Calculated properties

Fe4Al3(1 0 1) surface in I4/mmm (t_film = 8.7 Å) was studied in HSE06, where its DOS within ~0.2 eV of EF equals 0.290 states/eV per atom, its spin polarization P close to the Fermi level equals -22.29 % and its largest atomic spin magnetic moment equals 3.135 μB.
A (110) film of Co2Pt (~7 Å thick ({100} of the parent cubic lattice), outermost Co replaced by Rh) was studied in PBEsol+SOC, where its DOS within ~0.2 eV of EF equals 1.462 states/eV per atom, its largest atomic spin magnetic moment equals 1.801 μB and its magnitude of the largest atomic orbital magnetic moment equals 0.068 μB.
TaFe2Pt(1 0 0) surface in I-4m2 (t_film = 3.7 Å) was studied in HSEsol, where its DOS within ~0.2 eV of EF equals 0.513 states/eV per atom, its spin polarization P close to the Fermi level equals -36.80 % and its largest atomic spin magnetic moment equals 3.242 μB.
Zr2Zn3(1 0 0) surface in P4/mbm (t_film = 9.7 Å) was studied in r2SCAN, where its DOS within ~0.2 eV of EF equals 0.610 states/eV per atom.
LaSn(0 0 1) surface in Cmcm (t_film = 11.0 Å) was studied in r2SCAN, where its DOS within ~0.2 eV of EF equals 0.798 states/eV per atom.
Within HSE06, TiTaMo4(1 0 0) surface in Cmmm (t_film = 6.7 Å) is found to have a DOS within ~0.2 eV of EF of 0.821 states/eV per atom.
LaAuIn(1 1 0) surface in Pnma (t_film = 8.1 Å) was studied in HSE06, where its DOS within ~0.2 eV of EF equals 0.396 states/eV per atom.
Within LDA, the (110) surface of TaRu3Ge2 in P4/mmm (8.5 Å film) is found to have a DOS within ~0.2 eV of EF of 0.419 states/eV per atom.